formula	space group	method	remark	result
AuOs2Sc3	No. 123	r2SCAN	-	DOS near EF (about ±0.4 eV) 0.403 states/eV per atom; maximum phonon frequency at Γ (simulation cell) 332.7 cm⁻¹
CdSe	No. 225	MS-PBEl	doubtful	DOS near EF (about ±0.4 eV) 0.292 states/eV per atom
SiGe	No. 45	r2SCAN	-	DOS near EF (about ±0.4 eV) 0.118 states/eV per atom; maximum phonon frequency at Γ (simulation cell) 422.7 cm⁻¹
NbHfVC3	No. 164	r²SCAN+SOC	-	DOS near EF (about ±0.4 eV) 0.357 states/eV per atom